With r2SCAN-D4//ωB97X-D3(BJ), we obtain for gaseous RuFCl2⁻ (quintet, anion of: dichlorofluororuthenium) a spin-state splitting E$_{triplet}$ − E$_{quintet}$ (no ZPE) of 0.43 eV.
With ωB97M-V//ωB97X-D3(BJ), we obtain for gaseous RuF⁻ (quintet, anion of: ruthenium monofluoride) (remark: the triplet is spin-contaminated, so the true gap may differ much) a spin-state splitting E$_{triplet}$ − E$_{quintet}$ (no ZPE) of 0.25 eV.
With ωB97M-V//ωB97X-D3(BJ), we obtain for gaseous CoF2(NH2) (name: amidodifluorocobalt) a spin-state splitting E$_{triplet}$ − E$_{quintet}$ (no ZPE) of 0.36 eV.
Calculations on gaseous Nb(OEt) (name: ethoxoniobium) with B2GP-PLYP-D3(BJ)//ωB97X-D3(BJ) (remark: the triplet is spin-contaminated, so the true gap may differ much) yield a spin-state splitting E$_{triplet}$ − E$_{quintet}$ (no ZPE) of 0.21 eV.
With ωB97M-V//ωB97X-D3(BJ), we obtain for gaseous CoOF (name: fluorooxocobalt) (remark: the triplet is spin-contaminated, so the true gap may differ much) a spin-state splitting E$_{triplet}$ − E$_{quintet}$ (no ZPE) of 0.47 eV.
With PBE0-D3(BJ)//ωB97X-D3(BJ), we obtain for gaseous CoS2⁺ (quintet, rearranged, cation of: cobalt disulfide) (remark: the triplet is spin-contaminated, so the true gap may differ much; a ground state's spin is unsure) a spin-state splitting E$_{triplet}$ − E$_{quintet}$ (no ZPE) of 0.08 eV.
Calculations on gaseous Mn(allyl)2⁻ (quintet, anion of: bis(allyl)manganese) with B2GP-PLYP-D3(BJ)//ωB97X-D3(BJ) (remark: the triplet is spin-contaminated, so the true gap may differ much; a ground state's spin is unsure) yield a spin-state splitting E$_{triplet}$ − E$_{quintet}$ (no ZPE) of 0.25 eV.
Calculations on gaseous OsBr3⁻ (quintet, anion of: osmium tribromide) with r2SCAN-D4//ωB97X-D3(BJ) yield a spin-state splitting E$_{triplet}$ − E$_{quintet}$ (no ZPE) of 0.56 eV.
Calculations on gaseous Co(NMe2)2⁺ (quintet, cation of: bis(dimethylamido)cobalt) with PBE0-D3(BJ)//ωB97X-D3(BJ) (remark: the triplet is spin-contaminated, so the true gap may differ much; a ground state's spin is unsure) yield a spin-state splitting E$_{triplet}$ − E$_{quintet}$ (no ZPE) of 0.08 eV.
Calculations on gaseous Mo(allyl)⁻ (quintet, anion of: (allyl)molybdenum) with ωB97M-V//ωB97X-D3(BJ) (remark: the triplet is spin-contaminated, so the true gap may differ much; a ground state's spin is unsure) yield a spin-state splitting E$_{triplet}$ − E$_{quintet}$ (no ZPE) of 0.04 eV.
Calculations on gaseous MoMe(CO)⁻ (quintet, anion of: carbonyl(methyl)molybdenum) with PBE0-D3(BJ)//ωB97X-D3(BJ) (remark: a ground state's spin is unsure) yield a spin-state splitting E$_{triplet}$ − E$_{quintet}$ (no ZPE) of 0.10 eV.
Calculations on gaseous WH2F⁻ (quintet, anion of: fluorodihydridotungsten) with r2SCAN-D4//ωB97X-D3(BJ) yield a spin-state splitting E$_{triplet}$ − E$_{quintet}$ (no ZPE) of 0.34 eV.
With r2SCAN-D4//ωB97X-D3(BJ), we obtain for gaseous NiO2 (name: nickel dioxide) (remark: the triplet is spin-contaminated, so the true gap may differ much; a ground state's spin is unsure) a spin-state splitting E$_{triplet}$ − E$_{quintet}$ (no ZPE) of -0.21 eV.
Calculations on gaseous CoClBr2 (name: dibromochlorocobalt) with ωB97M-V//ωB97X-D3(BJ) (remark: the triplet is spin-contaminated, so the true gap may differ much) yield a spin-state splitting E$_{triplet}$ − E$_{quintet}$ (no ZPE) of 0.26 eV.
Calculations on gaseous WCl2 (name: tungsten dichloride) with PBE0-D3(BJ)//ωB97X-D3(BJ) (remark: a ground state's spin is unsure) yield a spin-state splitting E$_{triplet}$ − E$_{quintet}$ (no ZPE) of 0.47 eV.
With PBE0-D3(BJ)//ωB97X-D3(BJ), we obtain for gaseous CoO(OH) (name: hydroxooxocobalt) (remark: the triplet is spin-contaminated, so the true gap may differ much) a spin-state splitting E$_{triplet}$ − E$_{quintet}$ (no ZPE) of 0.57 eV.
With B2GP-PLYP-D3(BJ)//ωB97X-D3(BJ), we obtain for gaseous CoCl2Br (name: bromodichlorocobalt) (remark: the triplet is spin-contaminated, so the true gap may differ much) a spin-state splitting E$_{triplet}$ − E$_{quintet}$ (no ZPE) of 0.62 eV.
With ωB97M-V//ωB97X-D3(BJ), we obtain for gaseous W(OMe)⁺ (quintet, cation of: methoxotungsten) a spin-state splitting E$_{triplet}$ − E$_{quintet}$ (no ZPE) of 0.27 eV.
Calculations on gaseous RuF3⁻ (quintet, anion of: ruthenium trifluoride) with ωB97M-V//ωB97X-D3(BJ) yield a spin-state splitting E$_{triplet}$ − E$_{quintet}$ (no ZPE) of 0.25 eV.